DFT results

Within LDA on r2SCAN+rVV10 geometries, a Pca2_1 Hf0.5Zr0.5O2 (101) slab in vacuum (8 cation layers) (both faces modified, each with 1 × (2 F replacing one O) per 37 Å² cell, Hf and Zr occupying alternate planes, polar along c) (remark: not checked against measurements; includes the effect of the field from its faces' net charge; it may have no barrier to the lower form; only metastable) is found to have a surface excess energy per unit area, averaged over the top and bottom surfaces and referenced to the crystal and free HF and H2O at 0 K of 0.656 J/m2, a formation energy relative to bulk monoclinic P21/c and gas-phase HF and H2O at 0 K of 231.7 meV per cation and a ΔE per O → 2 F exchange vs. the bare slab (HF in, H2O out, negative if favorable) of -3.215 eV.
a substrate-free film comprising 2 (111) cation planes of the cubic ZrO2 crystal (P-43m) (pristine surface) was studied in one-shot HSE06 on r2SCAN+rVV10 orbitals and geometries (remark: not checked against measurements; the film left that phase as it relaxed, and what it became depends on the search), where its surface excess energy per unit area relative to the parent crystal, averaged over both sides equals 1.039 J/m2 and its total energy relative to the bulk m-phase (P21/c) equals 857.7 meV per cation.
Within r2SCAN+rVV10, a Pca2_1 HfO2 (001) slab in vacuum (2 cation layers) (polar axis along c, clean surfaces, labeled by the as-cut polarization) (remark: not checked against measurements; the film left that phase as it relaxed, and what it became depends on the search) is found to have a surface excess energy per unit area relative to the parent crystal, averaged over both sides of 1.707 J/m2, a total energy relative to the bulk m-phase (P21/c) of 1440.9 meV per cation and a vacuum level step across the film (positive-polarization side minus negative-polarization side) of 0.00 eV.